First-principles data

pristine W(110) compared with an amorphous Si3N4 surface carrying 4.3 NH2 and 4.3 NH groups per nm², initial uptake of MoCl5 after the inhibitor tris(dimethylamino)(methyl)silane (100 Pa; a layer with a one-molecule gap in each cell wherever it stays), precursor at 10 Pa / transition-state theory on r2SCAN+rVV10 (no better than guessing on published processes) (remark: this method missed its lab check on sticking probabilities; first steps on ideal surfaces, not a film's selectivity; one patch of a glass that a learned potential made; the slab has a lower form; this approach missed its lab check on selectivity; uptake on Si3N4 may be too high; uptake on W(110) may be too high) / log10 of the ratio of the uptake rate on W(110) to that on Si3N4 at 250 °C 0.0 / log10 of the ratio of the uptake rate on W(110) to that on Si3N4 at 400 °C 0.1 / log10 of the ratio of the uptake rate on W(110) to that on Si3N4 at 550 °C 0.5